When the (11-20) surface of rhombohedral BeGeAs2 (R3m) (3.8 Å thick film) is calculated with r²SCAN, the electron affinity (EA) is 4.4 eV.
We ran PBE+U+D3(BJ) on CuInF4 (C2/m) (remark: doubtful; without LO-TO splitting) and found that its top zone-centre optical mode is 435 cm-1.
When the point defect N(O) (next to 2 Ge and 1 Ti) in orthorhombic TiGeO4 (Cmmm) (dopant: N, 6.25%) is calculated with r²SCAN, the cell parameter a is 6.403 angstrom, the b-axis lattice constant is 6.471 angstrom, the c-axis lattice parameter is 2.906 angstrom, the ⟨d⟩ from the doped site to its 3 NNs is 1.974 angstrom and the atomic volume change ΔΩ/Ω0 is 1.106 %.
We ran GGA-PBEsol on the (100) surface of MnAs (Pnma) (10.8 Å film) and found that its surface energy per unit area is 2.1 J/m^2.
When the point defect Sn(Sb) in cubic Nb6BiSb (Pm-3) (sublattice concentration 1/4) is calculated with GGA-PBEsol, the cell parameter a is 5.270 angstrom, the ⟨d⟩ from the doped site to its 12 NNs is 2.945 angstrom and the atomic volume change ΔΩ/Ω0 is 0.190 %.
We ran GGA-PBE on orthorhombic TiSnP2N6 (Imm2) (remark: doubtful) and found that its mean clamped-ion dielectric constant is 6.239 and its orientationally averaged refractive index in the long-wavelength limit is 2.498.
When the (111) surface of cubic Te (Pm-3m) (14.5 Å thick film) is calculated with r²SCAN, the work function φ is 4.8 eV. In the lab, Te (A8, P3121) shows a work function of 4.73 eV (thermionic).
When the neutral point defect V(Au) in trigonal RbAu3O2 (P-3m1) (supercell of 36 atoms) is calculated with GGA-PBE, the mean outward displacement of first-shell atoms from the defect site is 0.152 angstrom and the greatest distance moved by any host atom is 0.694 angstrom.
We ran r²SCAN on the neutral point defect V(O) (site 2 of 2) in trigonal BaSr2Ti3O9 (P-3m1) (30 atoms per supercell, pure elements as reference) (remark: doubtful) and found that its formation energy E_f is 5.7 eV.
We ran GGA-PBE on the (11-20) surface of Mg3ZnO4 (R-3m) (4.5 Å film) and found that its electron affinity (EA) is 3.7 eV.
When the (001) surface of γ-TiCu (P4/nmm) (17.5 Å film) is calculated with GGA-PBEsol, the mean nearest-neighbour distance is 2.563 angstrom, the vertical distance between the film's topmost and bottommost nuclei is 15.72 angstrom and the minimum nearest-neighbour distance is 2.527 angstrom.
We ran GGA-PBEsol on the point defect Mn(Ti) in ilmenite (TiFeO3) (dopant: Mn, 12.5%) and found that its cell parameter a is 5.005 angstrom, its c-axis lattice parameter is 13.88 angstrom, its ⟨d⟩ from the doped site to its 6 NNs is 1.939 angstrom and its atomic volume change ΔΩ/Ω0 is -0.778 %.
We ran GGA-PBEsol on the point defect As(S) (site 2 of 3) in monoclinic Cd5ZnS5Se (P2) (sublattice concentration 1/10) and found that its cell parameter a is 5.729 angstrom, its b-axis lattice constant is 5.731 angstrom, its c-axis lattice parameter is 9.342 angstrom, its ⟨d⟩ from the doped site to its 4 NNs is 2.574 angstrom and its atomic volume change ΔΩ/Ω0 is 0.809 %.
We ran GGA-PBE on the (100) surface of orthorhombic B3N2As (Imm2) (8.6 Å thick film) and found that its VBM depth below vacuum is 5.7 eV.
We ran GGA-PBEsol on trigonal AgAlTe2 (P3m1) and found that its cell parameter a is 4.400 angstrom, its c-axis lattice parameter is 7.236 angstrom, its density is 5.338 g/cc, its mean nearest-neighbour distance is 2.625 angstrom and its minimum nearest-neighbour distance is 2.529 angstrom.
We ran RPBE on the (100) surface of tetragonal CaMnSi (P4/nmm) (9.8 Å thick film) and found that its electronic density of states near the Fermi level (within about 0.2 eV) is 0.780 states/eV per atom, its degree of spin polarisation around EF is -17.73 % and its largest local spin magnetic moment μ_spin is 2.672 μ_B.
We ran GGA-PBE on the (001) surface of monoclinic FeTi2S2Se2 (C2/m) (15.7 Å thick film) (remark: doubtful: it includes the strain energy of another functional's geometry) and found that its surface energy per unit area is 1.1 J/m^2.
We ran PET-MAD-S 1.6 (machine-learned potential) on ZrSiC2 (R3m) and found that its ΔHf is 0.0 eV/atom.
We ran SevenNet-0+D3(BJ) (machine-learned potential) on the neutral point defect Te(S) (site 1 of 3) in trigonal ordered W0.5Mo0.5S1.5Te0.5 (P3m1) (24 atoms per supercell, pure elements as reference) and found that its formation energy E_f is 1.3 eV.
We ran GGA-PBEsol on orthorhombic Ta3W5 (Pmmm) and found that its volume is 16 A^3/atom.
We ran r²SCAN on orthorhombic Y3SbAs2 (Immm) and found that its electronic density of states near the Fermi level (within about 0.4 eV) is 0.108 states/eV per atom.
We ran PET-OMat-S+D3(BJ) (machine-learned potential) on monoclinic In2GaSe3 (Cm) (remark: without LO-TO splitting) and found that its top zone-centre optical mode is 256 cm-1.
We ran LDA on the (111) surface of Si (film thickness: 6.3 Å, termination: H) and found that its electron affinity (EA) is 3.7 eV.
We ran RPBE on monoclinic Pt4NiPd3Si8 (Pm) and found that its ΔHf is -0.5 eV/atom.
When the (001) surface of monoclinic NaSb (P21/c) (11.0 Å thick film) is calculated with GGA-PBEsol, the mean nearest-neighbour distance is 3.024 angstrom, the vertical distance between the film's topmost and bottommost nuclei is 9.522 angstrom and the minimum nearest-neighbour distance is 2.861 angstrom.
We ran GGA-PBE on the neutral point defect Li(i) in rhombohedral ordered InGa0.5Al0.5O3 (R3) (supercell of 40 atoms) and found that its greatest distance moved by any host atom is 0.355 angstrom.
We ran GGA-PBEsol on orthorhombic ordered Zr0.5Ti0.5O2 (Pmn21) and found that its volume is 19 A^3/atom.
When the (100) surface of tetragonal NbAs (I41md) (8.6 Å thick film) is calculated with GGA-PBEsol, the surface energy per unit area is 2.6 J/m^2.
When the (100) surface of D023 ZrAl3 (8.0 Å thick film) is calculated with GGA-PBEsol, the electronic density of states near the Fermi level (within about 0.2 eV) is 0.507 states/eV per atom.
When the neutral point defect V(Ag) in 3R-AgInO2 (28 atoms per supercell, pure elements as reference) is calculated with PBE+D4 (remark: doubtful: it includes the strain energy of another functional's geometry), the formation energy E_f is 1.7 eV.
We ran MACE-MPA-0 (machine-learned potential) on MgZn3O4 (Cm) and found that its volume is 12 A^3/atom.
When the (100) surface of tetragonal Pb3STe2 (I4/mmm) (4.5 Å thick film) is calculated with LDA, the VBM depth below vacuum is 4.8 eV.